| Formula | Space group | Case | Method | Result |
|---|---|---|---|---|
| Nb$_{6}$CuPb | Pm$\bar{3}$ | - | GGA-PBEsol | density of states within about 0.4 eV of the Fermi level 1.247 states/eV per atom; energy of mixing from Nb3Cu and Nb3Pb in the Pm-3n structure 62.51 meV/atom |
| SrZn$_{11}$ | I4$_{1}$/amd | point defect Ag$_\text{Zn}$ (site 3 of 3), 1 in every 22 substituted | r²SCAN | density of states within about 0.4 eV of the Fermi level 0.194 states/eV per atom |
| YNi$_{3}$Si$_{3}$ | I4/mmm | point defect V$_\text{Ni}^{0}$ (5-fold site), calculated in a cell of 28 atoms | HSE | density of states within about 0.4 eV of the Fermi level 0.310 states/eV per atom |
| BaPtPdAl$_{2}$ | Cmme | - | GGA-PBEsol | density of states within about 0.4 eV of the Fermi level 0.584 states/eV per atom |
| BaAu$_{12}$ | C2/m | point defect V$_\text{Au}^{0}$ (site 4 of 6), calculated in a cell of 26 atoms | GGA-PBEsol | density of states within about 0.4 eV of the Fermi level 0.254 states/eV per atom |
| Cu$_{2}$C$_{3}$S$_{3}$ | P$\bar{1}$ | point defect Mg$_\text{S}$ (site 1 of 3), 1 in every 12 substituted | N12 | density of states within about 0.4 eV of the Fermi level 0.178 states/eV per atom |
| awaruite (Ni$_{3}$Fe) | - | point defect Re$_\text{Fe}$, 1 in every 8 substituted | r²SCAN | density of states within about 0.4 eV of the Fermi level 0.675 states/eV per atom; spin polarisation near the Fermi level -45.35 %; net spin moment of the cell 38.89 μB; largest spin moment on one atom 3.283 μB |
| Ir$_{5}$Co | P2/m | - | TPSS | density of states within about 0.4 eV of the Fermi level 1.177 states/eV per atom |